First-principles data

At the HSE06 ΔSCF on r²SCAN+rVV10 geometries level, a C atom (in C5H9N2, which has no bond to the surface; bonded to H and 2 N) of reacted 1,3-dimethylimidazol-2-ylidene (turned into C5H9N2 (with H from the slab, with no bond to the surface)) on amorphous SiO2 slab with 2.1 –OSiMe3/nm² and 2.1 OH/nm² on its surface (θ = 0.69 nm⁻²) (remark: not checked against measurements; one small patch, and a learned potential made the glass; the surface is metastable, as it has a lower form; other products may be lower) shows a core-level C 1s binding-energy shift (relative to C bonded to 2 N in gaseous IMe) of 2.21 eV.